{"compound": "C54 TiGe2", "space_group": "Fddd", "method": "MS-PBEl", "density of electronic states g(E) within roughly 0.2 eV on either side of the Fermi level [states/eV per atom]": 0.349}
{"compound": "Dy1 Ir1 Si3", "space_group": "I4mm", "method": "DFT-r2SCAN", "remark": "doubtful: the cells may be in different spin or electronic states, so their differences needn't come from the stated change", "density of electronic states g(E) within roughly 0.2 eV on either side of the Fermi level [states/eV per atom]": 1.280, "degree of spin polarisation around E_F [%]": -81.50, "maximum spin magnetic moment on a single atom [Bohr magnetons]": 4.531, "expt.": "ordered moment = 8.7 μB (for Dy, average moment, incommensurate modulated structure, 161Dy Mossbauer)"}
{"compound": "Ti2WIn", "space_group": "P4/mmm", "method": "DFT-HSE06", "density of electronic states g(E) within roughly 0.2 eV on either side of the Fermi level [states/eV per atom]": 0.428, "average v_F [10⁵ m/s]": 4.641, "G_H [GPa]": 73.16, "Young's modulus (Voigt–Reuss–Hill average) [GPa]": 188.8, "C11 [GPa]": 265.0, "C12 [GPa]": 111.0}
{"compound": "Mg1 Ni4 Sb1", "space_group": "C2/m", "method": "DFT (LDA)", "density of electronic states g(E) within roughly 0.2 eV on either side of the Fermi level [states/eV per atom]": 0.714}
{"compound": "Mo1 P3 Ta1 W1", "space_group": "R3", "method": "GAM", "density of electronic states g(E) within roughly 0.2 eV on either side of the Fermi level [states/eV per atom]": 0.447}
{"compound": "Au1 Ca2 Co3", "space_group": "R3̄m", "system": "+2% biaxial strain parallel to (101̄0)", "method": "TM", "density of electronic states g(E) within roughly 0.2 eV on either side of the Fermi level [states/eV per atom]": 0.680, "degree of spin polarisation around E_F [%]": -55.25, "maximum spin magnetic moment on a single atom [Bohr magnetons]": 1.521}
{"compound": "As1 C2 Sn1 Ta4", "space_group": "P6̄m2", "method": "WC", "density of electronic states g(E) within roughly 0.2 eV on either side of the Fermi level [states/eV per atom]": 0.400}
{"compound": "S1 Sn1 Te1", "space_group": "C2/m", "system": "+1.6% equibiaxial strain in (100), other strain components zero", "method": "DFT (LDA)", "density of electronic states g(E) within roughly 0.2 eV on either side of the Fermi level [states/eV per atom]": 0.287, "strain energy per atom [meV/atom]": 4.749, "direction-averaged in-plane stress σ_ip (positive for tension) [GPa]": 1.746}
{"compound": "Mo6 Nb1 V1", "space_group": "Amm2", "method": "DFT-HSE06", "density of electronic states g(E) within roughly 0.2 eV on either side of the Fermi level [states/eV per atom]": 0.362}
{"compound": "BaAuSi3", "space_group": "I4mm", "method": "DFT-PBEsol", "density of electronic states g(E) within roughly 0.2 eV on either side of the Fermi level [states/eV per atom]": 0.242, "direction-averaged Drude plasma frequency [eV]": 4.958, "basal-plane Drude plasma energy ħω_p [eV]": 5.804, "c-axis unscreened plasma energy [eV]": 2.526, "bulk resistivity × MFP, directional mean [10⁻¹⁶ Ω m²]": 18.55, "(ρλ)_ab [10⁻¹⁶ Ω m²]": 13.81}
{"compound": "C2 Nb4 P1 Zn1", "space_group": "P6̄m2", "method": "optB86b-vdW", "density of electronic states g(E) within roughly 0.2 eV on either side of the Fermi level [states/eV per atom]": 0.318}
{"compound": "AuSb₂ (gold diantimonide)", "space_group": "Pnnm", "system": "in the unit cell of PdSb₂", "method": "LDA (VWN)", "density of electronic states g(E) within roughly 0.2 eV on either side of the Fermi level [states/eV per atom]": 0.461}
{"compound": "Au2 La1 Sn2", "space_group": "I4/mmm", "method": "DFT-HSE06", "density of electronic states g(E) within roughly 0.2 eV on either side of the Fermi level [states/eV per atom]": 0.230}
{"compound": "Co1 Fe2", "space_group": "P3̄m1", "method": "PBEsol+SOC", "density of electronic states g(E) within roughly 0.2 eV on either side of the Fermi level [states/eV per atom]": 0.477, "maximum spin magnetic moment on a single atom [Bohr magnetons]": 2.637, "max. abs. orbital moment on a single atom [Bohr magnetons]": 0.073}
{"compound": "Co₂Si (dicobalt silicide)", "space_group": "Fm3̄m", "system": "+2% equibiaxial strain in (001), other strain components zero", "method": "WC", "density of electronic states g(E) within roughly 0.2 eV on either side of the Fermi level [states/eV per atom]": 1.503, "average v_F [10⁵ m/s]": 2.867, "degree of spin polarisation around E_F [%]": -37.29, "maximum spin magnetic moment on a single atom [Bohr magnetons]": 0.263}
{"compound": "Ge1 Pd1 Ti1", "space_group": "P6̄2m", "system": "+3.6% biaxial strain parallel to (0001)", "method": "r2SCAN-L", "density of electronic states g(E) within roughly 0.2 eV on either side of the Fermi level [states/eV per atom]": 0.438, "strain energy per atom [meV/atom]": 19.17, "direction-averaged in-plane stress σ_ip (positive for tension) [GPa]": 4.710}
{"compound": "Al4N2PAs", "space_group": "Pmm2", "method": "DFT-PBEsol", "density of electronic states g(E) within roughly 0.2 eV on either side of the Fermi level [states/eV per atom]": 0.123}
{"compound": "RuCo2Ga", "space_group": "Fm-3m", "method": "TPSS", "density of electronic states g(E) within roughly 0.2 eV on either side of the Fermi level [states/eV per atom]": 0.599, "average v_F [10⁵ m/s]": 3.930, "degree of spin polarisation around E_F [%]": -18.53, "maximum spin magnetic moment on a single atom [Bohr magnetons]": 1.501}
{"compound": "Ta1 W3", "space_group": "Ama2", "method": "TPSS", "remark": "doubtful", "density of electronic states g(E) within roughly 0.2 eV on either side of the Fermi level [states/eV per atom]": 0.661}
{"compound": "Au1 Ga3 La1", "space_group": "I4mm", "system": "in the unit cell of LaNiGa₃", "method": "DFT-PBEsol", "density of electronic states g(E) within roughly 0.2 eV on either side of the Fermi level [states/eV per atom]": 0.257, "direction-averaged Drude plasma frequency [eV]": 4.422, "basal-plane Drude plasma energy ħω_p [eV]": 4.459, "c-axis unscreened plasma energy [eV]": 4.347, "bulk resistivity × MFP, directional mean [10⁻¹⁶ Ω m²]": 19.90, "(ρλ)_ab [10⁻¹⁶ Ω m²]": 19.48}
{"compound": "NbW2S4Te2", "space_group": "Cm", "method": "DFT (LDA)", "density of electronic states g(E) within roughly 0.2 eV on either side of the Fermi level [states/eV per atom]": 0.447}
{"compound": "MoP", "space_group": "P-6m2", "system": "+0.8% uniaxial strain along [1-100]", "method": "DFT-r2SCAN", "density of electronic states g(E) within roughly 0.2 eV on either side of the Fermi level [states/eV per atom]": 0.384, "average v_F [10⁵ m/s]": 6.259, "strain energy per atom [meV/atom]": 0.853, "axial stress under uniaxial loading (tensile positive) [GPa]": 2.349}
{"compound": "Ag1 Co1 Ga1 Zn1", "space_group": "F4̄3m", "system": "in the unit cell of IrCoZnGa", "method": "AM05", "density of electronic states g(E) within roughly 0.2 eV on either side of the Fermi level [states/eV per atom]": 0.596, "average v_F [10⁵ m/s]": 5.133, "degree of spin polarisation around E_F [%]": -15.62, "maximum spin magnetic moment on a single atom [Bohr magnetons]": 0.347}
{"compound": "ZrTi2O", "space_group": "Cmmm", "method": "LAK", "density of electronic states g(E) within roughly 0.2 eV on either side of the Fermi level [states/eV per atom]": 0.534, "average v_F [10⁵ m/s]": 3.271}